ordered Hg0.5Cd0.5Te in P3m1, Mn dopant on a Cd site (Mn_Cd), at the defect's most favorable μ limit by r²SCAN+rVV10 with HSE06 band edges → defect formation energy E^f for a mid-gap Fermi level 0.08 eV